compound & symmetry & case & theory & remark & result & experiment \\
\hline
FeCoSn$_{4}$ & #97 & - & PET-OMat-S (machine-learned potential) & - & mean atomic volume 19.0 Å3/atom & - \\
Ce$_{2}$GdMn$_{6}$Si$_{6}$ & #69 & - & SevenNet-0 (machine-learned potential) & - & bulk modulus K 125 GPa & - \\
Y2FeIrGa4 & Amm2 & - & r²SCAN & not the ground state & electronic density of states near the Fermi level (within about 0.4 eV) 0.515 states/eV per atom; spin polarization P close to the Fermi level -23.03 %; highest spin moment of any atom 2.678 μB & - \\
SrV$_{4}$O$_{10}$ & #2 & - & SCAN+rVV10 & - & highest spin moment of any atom 0.813 μB & - \\
Rh$_{3}$Co$_{4}$ & #166 & - & GAM & - & electronic density of states near the Fermi level (within about 0.2 eV) 1.150 states/eV per atom; spin polarization P close to the Fermi level -65.44 %; highest spin moment of any atom 2.056 μB & - \\
C$_{2}$Sn$_{5}$Pb & #25 & - & r²SCAN & - & ρ 6.651 g/cm3; average distance from each atom to its closest neighbor 2.218 angstrom; a 3.777 angstrom; unit-cell parameter b 8.346 angstrom; c-axis lattice parameter 6.531 angstrom; average Pb nearest-neighbor distance 2.370 angstrom & - \\
TiIrCo6 & P4/mmm & Ni substituting for Ir, 1 in 4 & r²SCAN & doubtful & electronic density of states near the Fermi level (within about 0.4 eV) 0.845 states/eV per atom; spin polarization P close to the Fermi level -62.06 %; total spin magnetic moment of the cell 38.97 μB; highest spin moment of any atom 1.872 μB & - \\
L-Mg$_{2}$NF & - & - & HSE06 & - & calculated direct gap E$_{g}$,dir 3.691 eV & - \\
RbAuSeS$_{2}$ & #15 & (110) surface, 10.9 Å thick film & LDA & - & electron affinity χ 3.70 eV & - \\
ordered Sc$_{0.6}$Ga$_{0.4}$N & - & (001) film, ~8 Å slab cut parallel to {110} of the cubic parent structure, with Sb occupying the outermost N sites & HISS+SOC & - & calculated bandgap energy 0.00 eV & - \\
BaSi7P10 & P1 & Se substituting for P (site 3 of 10), 1 in 20 & SevenNet-l3i5+D3(BJ) (machine-learned potential) & - & substitutional energy -0.18 eV & - \\
Sc2IrO6 & P42/mnm & (001) surface, 18.7 Å film & r²SCAN & - & work function 3.92 eV & - \\
Tl$_{2}$TiO$_{3}$ & #62 & (100) surface, 12.6 Å thick film & N12-SX & doubtful: the cells may differ in a second way, such as a distortion that only some of them made, so their differences needn't come from the stated change & calculated direct gap E$_{g}$,dir 3.453 eV & - \\
galena (PbS) & Fm-3m & - & r²SCANh & - & calculated maximum gap around the Fermi energy 0.941 eV; calculated E$_{LUMO}$ − E$_{HOMO}$ 0.941 eV & band gap = 0.41 eV (bulk) \\
ScO$_{2}$ (scandium dioxide) & #12 & - & r²SCAN & - & mean atomic volume 10.5 Å3/atom & - \\
MoCu5 & P4/mmm & - & SG4 & doubtful & electronic density of states near the Fermi level (within about 0.4 eV) 0.476 states/eV per atom & - \\
V$_{2}$Sn$_{2}$S$_{3}$Se$_{5}$ & #8 & sheet, 2-layer slab & HSE12s & - & magnetic moment per atom 0.22 μ_B/atom & - \\
RhPt$_{9}$Ni$_{2}$ & #123 & manganese replacing nickel (Mn$_{Ni}$), 1-in-8 replacement & SevenNet-0 (machine-learned potential) & - & substitutional energy -0.88 eV & - \\
SrAg2SnS3Se & P1 & neutral Ag vacancy (site 1 of 2), 32-atom cell, from the pure elements & HSE06 & doubtful: it includes the strain energy of another functional's geometry & ΔE$_{f}$ 0.69 eV & - \\
SrRhSn & #129 & (100) surface, 6.7 Å thick film & r²SCAN+SOC & - & work function 2.89 eV & - \\
barium platinate & P6$_{3}$mc & - & LDA & doubtful: it includes the strain energy of another functional's geometry & formation energy from the elements -1.84 eV atom⁻¹ & - \\
La$_{3}$Cu$_{4}$Al$_{3}$In & #160 & - & r²SCAN & - & electronic density of states near the Fermi level (within about 0.4 eV) 0.421 states/eV per atom & - \\
BaAu$_{2}$Sn$_{2}$ & #129 & (100) surface, 4.8 Å thick film & PET-OMat-S (machine-learned potential) & - & surface energy per unit area 0.51 J m-2 & - \\
Hf$_{3}$TiBi$_{2}$P$_{2}$ & #156 & (11$\bar{2}$0) surface, 3.8 Å thick film & PBEsol & - & work function 4.47 eV & - \\